First-principles data

compound & symmetry & case & theory & remark & result \\
\hline
CdSe & P6222, no. 180 & - & HSE06+D3 & - & ω_max(Γ) in HSE06 without LO-TO splitting 214 cm⁻¹ \\
Sn4MnTi & P6222, no. 180 & - & DFT-r2SCAN & - & compression modulus 67 GPa \\
Sc2NH & P3m1 & - & r2SCAN+rVV10 & the magnetic order is undecided & maximum magnetic moment on an individual atom 0.13 μB; μ_0M_s 0.16 T; absolute DOS spin polarization at EF 12 % \\
Y3InTe2 & Immm & - & r2SCAN+rVV10 & - & compression modulus 61 GPa \\
InCu4Gd & F-43m, no. 216 & - & DFT-r2SCAN & - & formation enthalpy -0.28 eV/atom \\
TiMoN2 & P21/m & - & DFT-r2SCAN & - & magnetic moment 0.00 Bohr magnetons per atom \\
Sn7Ni3 & Im-3m, no. 229 & - & isotropic Eliashberg theory in r2SCAN & - & superconducting critical temperature Tc (isotropic Migdal–Eliashberg, r2SCAN) 3.8 K \\
La3P2Te & P-3m1, no. 164 & - & DFT-r2SCAN & - & cell volume per atom 29.9 A^3/atom \\
AlZnAsS & R3m, no. 160 & temperature: 900, bands: hse06, doping: 20 & Boltzmann transport at a constant relaxation time (r2SCAN's bands fitted to HSE06's, with spin-orbit coupling) & - & thermopower at 900 K for hole doping of 10²⁰ cm⁻³ within the constant scattering time approximation 253 μV/K; hole m*_cond at p = 10²⁰ cm⁻³ and 900 K 0.73 m₀; Fermi surface complexity factor at 900 K for a hole concentration of 10²⁰ cm⁻³ 1.8; peak thermoelectric power factor (PF) for holes at 900 K with a constant relaxation time of 10 fs 39.3 μW/(cm K²); maximum p-type power factor along the best axis at 900 K (τ = 10 fs) 57.2 μW/(cm K²); p-type PF_best/PF_worst at 900 K and the optimal doping for the best axis 15.6 \\
AgCd2AlS4 & I-42m & - & DFT-HSE06 & - & formation enthalpy -0.84 eV/atom \\
Y8As4S3 & C2/m, no. 12 & - & phonons alone in r2SCAN, at 300 K & - & electron MFP at room temperature from r²SCAN 6.1 nm \\
Zn7Co16Zr6 & Fm-3m, no. 225 & - & DFT-r2SCAN & - & cell volume per atom 13.7 A^3/atom \\
Sn4ZnTc & I4/mcm, no. 140 & - & DFT-r2SCAN & - & formation enthalpy -0.04 eV/atom \\
MgZr5Ru6 & P-3m1 & (0001) surface & DFT-r2SCAN & - & γ_surf 2.38 J/m^2 \\
MgCa3Te4 & Cmmm, no. 65 & - & HSE06 with independent particles & - & independent-particle optical dielectric constant from the HSE06 band structure 6.18; α at 248 nm based on the HSE06 electronic structure 84.42 per μm \\
Ir2CaP2 & P3221, no. 154 & - & DFT-HSE06 & - & computed VBM–CBM gap 0.75 eV \\